formula  space group  functional  result
orthorhombic FrNiInF6  Imma  HSE06  sizes of the largest moments within atomic spheres (Ni) 1.75 μB
triclinic Fe(CF3SO3)2·6H2O  P-1  HSE06  sizes of the largest moments within atomic spheres (Fe) 3.51 μB
triclinic FrAg3F6  P1  HSE06  sizes of the largest moments within atomic spheres (Ag) 0.57 μB; sizes of the largest moments within atomic spheres (F) 0.11 μB
triclinic SrCu(SO4)2  P-1  HSE06  sizes of the largest moments within atomic spheres (Cu) 0.81 μB
orthorhombic CuMg14NiO16  Pmmm  HSE06  sizes of the largest moments within atomic spheres (Ni) 1.67 μB; sizes of the largest moments within atomic spheres (Cu) 0.75 μB
RbInVBr6  P-31c  HSE06  sizes of the largest moments within atomic spheres (V) 2.57 μB
trigonal SrUNbO6  P-31c  HSE06  sizes of the largest moments within atomic spheres (U) 0.88 μB
rhombohedral Ba4YMn3O12  R-3m  HSE06  sizes of the largest moments within atomic spheres (Mn) 2.57 μB; sizes of the largest moments within atomic spheres (O) 0.12 μB
CrPaTiO6  P-31c  HSE06  sizes of the largest moments within atomic spheres (Cr) 2.54 μB
monoclinic CaZn2(O2)(PO4)2  C2/c  HSE06  sizes of the largest moments within atomic spheres (O) 0.56 μB
Ce2I3Cl3  P-6  HSE06  sizes of the largest moments within atomic spheres (Ce) 1.00 μB
rhombohedral NiPdF2  R-3m  HSE06  sizes of the largest moments within atomic spheres (Ni) 1.73 μB; sizes of the largest moments within atomic spheres (Pd) 0.44 μB; sizes of the largest moments within atomic spheres (F) 0.11 μB
monoclinic KAgMoBr6  C2/c  HSE06  sizes of the largest moments within atomic spheres (Mo) 2.12 μB; sizes of the largest moments within atomic spheres (Ag) 0.29 μB; sizes of the largest moments within atomic spheres (Br) 0.12 μB
rhombohedral Co2Ti3Nb(PO4)6  R3  HSE06  sizes of the largest moments within atomic spheres (Co) 2.63 μB; sizes of the largest moments within atomic spheres (Ti) 0.67 μB; sizes of the largest moments within atomic spheres (Nb) 0.23 μB
monoclinic Cs3Rb3ZnCoO5  Cm  HSE06  sizes of the largest moments within atomic spheres (Co) 2.40 μB; sizes of the largest moments within atomic spheres (O) 0.16 μB
GaPaV2O8  Cmmm  HSE06  sizes of the largest moments within atomic spheres (V) 0.77 μB